* cation-codoped polar orthorhombic Hf<sub>0.5</sub>Zr<sub>0.5</sub>O<sub>2</sub> containing Al (12.5% of cation sites) and Ta (12.5% of cation sites), zero stress, one Hf<sub>12</sub>Zr<sub>12</sub>Al<sub>4</sub>Ta<sub>4</sub>O<sub>64</sub> special quasirandom structure (SQS): DFT-LDA (remark: not checked against measurements) theoretical band-gap energy (counting any defect levels) 3.52 eV
* ScRu<sub>3</sub>C (Pm-3m): r²SCAN + Boltzmann transport (remark: this method missed its lab check) ρ<sub>ph</sub>(295 K) 12.9 uOhm cm, ρ<sub>ph</sub>(373 K) 17.2 uOhm cm, ρ<sub>ph</sub>(673 K) 34.3 uOhm cm
* isolated slab with 8 metal-atom layers built from bulk ferroelectric Pca21 ZrO<sub>2</sub> in the (011) orientation, polarization axis c, +1.5% applied biaxial strain, 1 OH⁻ bound to the positively poled surface and as many H⁺ to the negatively poled one per 39 Å² cell: HSE06 on r²SCAN+rVV10 geometries (remark: not checked against measurements; sensitive to the arrangement of H; the k-mesh can miss a band edge) bulk-referenced electron affinity (positive polarization face) 2.69 eV, electron affinity (EA) based on the bulk conduction band edge, on the face with negative polarisation charge 1.11 eV
* CoSb<sub>2</sub> (Pnnm), DFT-r2SCAN optimised structure, c<sub>0</sub> < a<sub>0</sub> < b<sub>0</sub>: HSE06 + Boltzmann transport with a constant mean free path (remark: the same calculation in r2SCAN missed its lab check; a component's sign depends on the scattering that is assumed; so anisotropic that a polycrystal's value can lie far from the mean) ordinary Hall effect (OHE) coefficient in a weak a-axis magnetic field at 295 K (negative for electrons) 1.71 ×10⁻¹⁰ m³/C, ordinary R<sub>H</sub> (B ∥ b, B → 0, 295 K) 1.88 ×10⁻¹⁰ m³/C, ordinary part of the weak-field Hall coefficient at 295 K for H//c (R<sub>H</sub> < 0 if electron-like) 23.7 ×10⁻¹⁰ m³/C, ordinary Hall effect (OHE) coefficient averaged over orientations at 295 K (weak field, negative for electrons) 9.11 ×10⁻¹⁰ m³/C
* Hf(NEt2)4 adsorbed on hydroxylated α-Al2O3(0001), with 15.3 bridging OH per nm², molecular adsorption, coverage 0.73 nm⁻²: rev-vdW-DF2//r²SCAN+rVV10 (remark: not checked against measurements) adsorption energy, defined as E(adsorbate/surface) − E(surface) − E(free adsorbate) -1.05 eV
* gas-phase dissociative ionization e⁻ + HfCl4(NHMe2) → HfCl3(NHMe2)⁺ + Cl + 2 e⁻: PBE0-D3(BJ)//ωB97X-D3(BJ) (remark: not checked against measurements) thermodynamic threshold energy at 0 K 10.59 eV
* gaseous dmamp, name: 1-dimethylamino-2-methyl-2-propoxyl radical: binary-encounter-Bethe (BEB) theory on Hartree-Fock orbitals with an ωB97M-V threshold (remark: not checked against measurements) electron energy at the ionization cross section maximum 80 eV
* Ce:ZrO<sub>2</sub> in the antipolar Pbca phase, 37.5 cation% Ce, zero stress, one Zr<sub>20</sub>Ce<sub>12</sub>O<sub>64</sub> special quasirandom structure (SQS): r²SCAN+rVV10 (remark: the antipolar phase is strongly distorted) mean q<sub>B</sub>(Ce) 2.41 e, mean q<sub>B</sub>(Zr) 2.69 e, mean q<sub>B</sub>(O) -1.29 e
* low-density amorphous InGaZnO<sub>4</sub> (4.75 g/cm³), metal with a share of the trapped electrons at interstitial H (charge -1; with two electrons trapped on metals): LAK ΔSCF on r²SCAN geometries (remark: not checked against measurements; a learned potential made the glass; some sites may ionize in a larger cell; some sites include a lasting rearrangement of the glass; most sites are probably less stable than at charge +1) In 3d binding energy shift scatter (1σ, 32 sites where the selected atom is In) 0.32 eV
* gas-phase reaction MoOCl4 + Si(CH3)(OSiH3)3 → MoO(CH3)Cl3 + SiCl(OSiH3)3, second reactant: a molecular model of a methyl; surface modeled: a low-k organosilicate: ωB97X-D3(BJ) entropy of activation at 298 K with respect to the free reactants (singlet channel, 1 bar standard state) -209.7 J/(mol K), change in zero-point energy on going from the free reactants to the singlet transition state 5.4 kJ mol⁻¹
* wurtzite AlN, averaged over crystallographic directions: r²SCAN + Boltzmann transport (3- and 4-phonon scattering) (remark: only informally compared with measurements) lattice thermal conductivity at 300 K without isotope scattering 345 W m-1 K-1
* amorphous SiO2 with 4.1 OH per nm², reaction O-H* + O-SiH3* → (O)2SiH2* + H2 (later ligand exchange; following O-H* + SiH3(NiPr2) → O-SiH3* + HNiPr2; the grafted Si is bonded to one O of the surface), 1.45 nm² cell: transition-state theory on RPBE//r²SCAN+rVV10 (remark: r2SCAN+rVV10 missed its lab check on barriers; one patch of a glass that a learned potential made) log10(k/s⁻¹) at 100 °C -5.6, log10(k/s⁻¹) at 200 °C -2.1, log10(k/s⁻¹) at 300 °C 0.1, log10(k/s⁻¹) at 400 °C 1.7